Relaxed structures from a DFT study of Sn on Si's site next to interstitial Na in SiO2 (P3221)

They can include metastable forms, forms that only their symmetry keeps from distorting, and reference structures, such as a clean host or a free molecule. Many lattices were held, and may come from another functional. Learned potentials proposed many of the starting structures, and made any amorphous part.

A supercell with the defect (1 Na, 96 O, 47 Si and 1 Sn atoms, net moment 1 μB), relaxed in HSE06:
145
Lattice="-12.2981 4.2602 0 -2.4596 -12.7805 0 7.3788 4.2602 10.8321" pbc="T T T"
Si -13.443 -6.27 0
Si -8.477 -6.19 0.036
Si -8.599 2.165 0.178
O -2.168 -6.129 0.485
O -4.51 -1.773 0.5
O -4.558 -10.184 0.62
O -11.981 -5.998 0.614
O -7.061 -5.936 0.745
O -9.501 -1.812 0.704
O -11.94 2.351 0.667
O -7.098 2.441 0.689
O -6.943 -2.519 0.967
O -9.53 -6.816 1.088
O -4.613 -6.782 1.113
O -12.01 -2.422 1.114
O -4.551 1.927 1.143
O -2.127 -10.988 1.196
O -2.111 -2.506 1.16
O -9.516 1.79 1.457
Si -1.187 -6.482 1.708
Si -8.347 -2.346 1.702
Si -3.585 -2.23 1.743
Si -3.594 -10.714 1.801
Si -10.964 -6.513 1.755
Si -6.026 -6.513 1.831
Si -5.998 2.064 1.799
Si -11.035 2.01 1.947
O -8.667 -3.818 2.277
O -11.543 -7.848 2.444
O -4.142 -3.584 2.405
O -6.338 0.625 2.444
O -1.671 0.691 2.445
O -6.553 -7.903 2.453
O -1.627 -7.839 2.461
O -1.268 -5.253 2.746
O 0.789 -3.594 2.717
O -10.788 -5.364 2.863
O -8.158 -1.209 2.868
O -3.557 -1.068 2.865
O -3.519 -9.596 2.963
O -5.878 -5.445 3.022
O 1.245 -1.015 2.981
O -6.01 3.173 2.97
Si -9.787 -4.209 3.383
Si -7.519 -8.473 3.612
Si -2.568 -8.471 3.609
Si -4.987 -4.244 3.607
O -10.558 -2.834 3.634
Si -7.247 -0.054 3.558
Si -2.642 0.058 3.567
Si -9.993 4.286 3.607
Si -0.402 -4.25 3.655
Na -9.923 -0.548 4.091
O -8.438 -7.292 4.2
O -1.338 -3.049 4.184
O -8.291 1.021 4.203
O -3.574 1.216 4.189
O -3.479 -7.331 4.279
O -5.955 -3.148 4.271
O 1.456 1.148 4.373
O -9.01 3.529 4.638
O -9.052 -4.788 4.713
O -1.635 -9.12 4.756
O -4.009 -4.813 4.754
O -6.409 -0.649 4.781
O -1.786 -0.573 4.783
O -4.174 3.681 4.808
O 0.328 -4.993 4.858
Si -8.508 2.178 5.338
Si -8.531 -6.169 5.359
Si -3.567 -6.206 5.432
Si -1.26 -1.972 5.387
Si -3.65 2.277 5.402
Sn 0.873 -6.85 5.475
Si -6.036 -2.066 5.462
Si 1.303 2.304 5.478
O 0.251 -1.786 5.916
O -7.091 -5.951 6.04
O -9.625 -1.832 6.024
O -2.131 -5.964 6.12
O -7.133 2.475 6.104
O -2.213 2.501 6.091
O -4.618 -1.861 6.179
O 2.72 2.598 6.18
O 2.668 -2.653 6.349
O -4.638 -6.688 6.535
O -7.124 -2.53 6.539
O -4.663 1.707 6.518
O -7.088 6.095 6.494
O -2.149 -2.48 6.634
O 0.251 1.835 6.603
Si 1.25 -2.328 7.066
Si -6.094 -6.488 7.186
Si -8.607 -2.304 7.155
Si -6.085 1.957 7.222
Si -1.215 1.981 7.248
Si 3.797 2.008 7.231
O 0.172 -6.712 7.331
Si -3.59 -2.318 7.327
Si -1.379 -6.394 7.497
O 0.672 -3.667 7.735
O 3.338 0.552 7.75
O -9.073 -3.7 7.834
O -1.697 0.557 7.831
O -4.143 4.892 7.804
O -6.612 0.577 7.852
O -2.172 -7.707 7.963
O -4.064 -3.705 7.992
O 1.433 -1.184 8.192
O 3.82 -5.477 8.349
O -6.021 -5.411 8.382
O -5.939 3.07 8.377
O -3.527 -1.194 8.483
O -1.202 3.016 8.489
O 3.905 3.026 8.474
O -1.418 -5.188 8.575
Si 2.36 -0.063 8.878
Si -0.188 -4.217 8.987
Si -7.56 -0.073 8.987
Si -5.009 4.231 8.996
Si 2.382 -8.575 9.059
Si -5.066 -4.332 9.094
Si -2.59 -0.016 9.052
Si -0.331 4.204 9.142
O 1.468 1.129 9.489
O 3.757 -3.209 9.594
O -5.991 -3.177 9.724
O -0.915 -2.966 9.669
O -3.516 1.142 9.671
O -5.973 5.328 9.673
O 1.481 -7.472 9.792
O 0.835 -4.914 10.022
O 0.874 3.624 10.043
O -1.277 5.15 10.031
O 3.224 -0.698 10.078
O -4.02 3.65 10.133
O -6.614 -0.66 10.154
O -1.634 -0.548 10.238
O 5.853 3.593 10.163
O -4.216 -5.035 10.269
Si 3.731 -2.075 10.736
Si 1.433 2.246 10.651
Si 1.382 -6.217 10.783
Si 6.284 2.196 10.823
Si -3.563 2.267 10.825
